Simulation summary

Compound & Symmetry & Functional & Remark & Result \\
\hline
Pt$_{2}$Ge/BeTe (110) metal-semiconductor junction & - & r2SCAN meta-GGA & - & interface energy 0.703 J/m² \\
Nb$_{3}$Ge (110) (Pm$\bar{3}$n)/PbSe (110) (Fm$\bar{3}$m) contact & - & r²SCAN+rVV10 with HSE06 band edges & this method failed a lab check: a barrier's change between two metals on one substrate & hole barrier 0.511 eV \\
CuBSe$_{2}$ (101) (I$\bar{4}$2d) deposited on Cu$_{2}$WS$_{4}$ (001) (I$\bar{4}$2m) & - & r²SCAN+rVV10 & - & work of separation 0.404 J/m²; shortest distance across 2.31 Å; interface dipole 0.240 eV \\
junction between MgSSe (Se content 68.75%) and Hg$_{0.375}$Cd$_{0.625}$S$_{0.0625}$Se$_{0.9375}$ (substrate: InP(001)) & - & HSE06 + SOC & - & electron barrier from the first layer into the second -1.87 eV; hole barrier from the first layer into the second -1.13 eV; calculated first layer's gap 3.65 eV; calculated second layer's gap 0.659 eV \\
P41212 Ti5Si4(100) on Fm-3m Cu(111), fit 2 & - & r²SCAN+rVV10 & - & work of separation 3.17 J/m²; shortest distance across 2.26 Å; contact potential -1.02 eV \\
Sn3Ge & P-4m2 & r2SCAN meta-GGA & - & calculated band gap 0.00 eV \\
CF/PtS$_{2}$ van der Waals heterostructure & - & r²SCAN+rVV10 with HSE06 band edges & this method failed a lab check: barrier for holes & hole barrier from the lower sheet into the upper 2.07 eV \\
FeNi$_{3}$ (100) (Pm$\bar{3}$m) deposited on ZrO$_{2}$ (001) (P4$_{2}$/nmc) & - & r²SCAN+rVV10 & this method failed a lab check: work of separation & work of separation 1.93 J/m² \\
rock-salt TiN & Fm-3m & r2SCAN meta-GGA & - & strain at the best match to AlN(0001) that keeps its symmetry 3.8 %; smallest cell that fits AlN(0001) within 2% 100 Å²; strain at the best simple match to AlN(0001) that keeps its symmetry 3.8 %; strain at the best simple match to AlN(0001) 3.8 % \\
Ti$_{3}$NbAl$_{2}$C$_{2}$ & No. 156 & r2SCAN meta-GGA & - & density 4.66 g/cm³; energy above competing phases 7 meV/atom; cohesive energy 6.12 eV/atom; states at Fermi level 0.33 per eV per atom \\
HfSi (210) (Pnma) deposited on CaPtF$_{6}$ (10$\bar{1}$1) (R$\bar{3}$) & - & r²SCAN+rVV10 & this method failed a lab check: work of separation & work of separation 2.17 J/m² \\
Cu$_{2}$HgGeS$_{4}$ (001) (I$\bar{4}$2m) grown on GaAs (100) (F$\bar{4}$3m) & - & r²SCAN+rVV10 with HSE06 band edges & - & valence offset (film less substrate) -1.12 eV; conduction offset (film less substrate) -1.34 eV \\
Ta$_{3}$B$_{2}$ (100) (P4/mbm) deposited on Cu$_{2}$SnTe$_{3}$ (010) (Imm2) & - & r²SCAN+rVV10 & - & work of separation 3.05 J/m²; shortest distance across 2.00 Å; contact potential -0.974 eV \\
P63/mmc TaS2(0001) on P213 CoSi(110) & - & r²SCAN+rVV10 & - & work of separation 0.889 J/m²; shortest distance across 2.17 Å; contact potential 1.04 eV \\
Ca$_{4}$P$_{2}$O (110) (I4/mmm) deposited on BeTe (110) (F$\bar{4}$3m) & - & r²SCAN+rVV10 & - & work of separation 0.703 J/m²; shortest distance across 2.03 Å; interface dipole -2.04 eV \\
junction between Ca$_{0.5}$Pb$_{0.5}$Zr$_{0.75}$Sn$_{0.25}$O$_{3}$ and Ba$_{0.5}$Sr$_{0.5}$HfO$_{3}$ (substrate: SrHf$_{0.75}$Ti$_{0.25}$O$_{3}$(001)) & - & a dielectric-dependent hybrid + SOC & this method failed a lab check: barrier for electrons & electron barrier from the first layer into the second 0.188 eV \\
TaGe$_{2}$ (10$\bar{1}$1) (P6$_{2}$22) deposited on NbGe$_{2}$ (10$\bar{1}$1) (P6$_{2}$22) & - & r²SCAN+rVV10 & - & work of separation 3.63 J/m²; shortest distance across 2.65 Å; contact potential 0.445 eV \\
MgTe (10$\bar{1}$0) (P6$_{3}$mc) grown on CaTe (100) (Fm$\bar{3}$m) & - & r²SCAN+rVV10 with HSE06 band edges & - & valence offset (film less substrate) -0.391 eV; conduction offset (film less substrate) 0.698 eV \\
Ba$_{2}$MgWO$_{6}$ (100) (Fm$\bar{3}$m) grown on BaH$_{2}$ (100) (Pnma) & - & r²SCAN+rVV10 with HSE06 band edges & - & valence offset (film less substrate) -1.81 eV; conduction offset (film less substrate) -1.40 eV \\
NbGe$_{2}$ (10$\bar{1}$0) (P6$_{2}$22) deposited on AgLaOS (001) (P4/nmm), fit 2 & - & r²SCAN+rVV10 & this method failed a lab check: work of separation & work of separation 1.94 J/m² \\
Na (110) (Im$\bar{3}$m) deposited on CuInTe$_{2}$ (110) (I$\bar{4}$2d) & - & r²SCAN+rVV10 & - & shortest distance across 2.99 Å; interface dipole -1.35 eV \\
Bi$_{2}$Se$_{3}$/MoS$_{2}$ van der Waals heterostructure & - & r²SCAN+rVV10 with HSE06 band edges & this method failed a lab check: barrier for holes & hole barrier from the lower sheet into the upper 0.0684 eV \\
KSmS$_{2}$ (10$\bar{1}$4) (R$\bar{3}$m) grown on BaTiO$_{3}$ (210) (P4mm) & - & r²SCAN+rVV10 with HSE06 band edges & 4f levels left out & valence offset (film less substrate) 0.962 eV; conduction offset (film less substrate) 0.769 eV \\
Ti$_{2}$GaC (0001) (P6$_{3}$/mmc)/BiVO$_{4}$ (010) (Pbcn) contact & - & r²SCAN+rVV10 with HSE06 band edges & this method failed a lab check: a barrier's change between two metals on one substrate & electron barrier 0.334 eV; hole barrier 3.22 eV \\